Simulation summary

monoclinic In4B2P3As3 in Cm / WC / calculated E_gap 0.0 eV
trigonal TiSnSe4 in P-3m1, neutral point defect Ti_Sn, 24-site supercell / PBE+D3(BJ) / avg. 1NN radial relaxation around the defect (+ outward, − inward) -0.110 Å / displacement d_max of the most displaced host atom 0.114 Å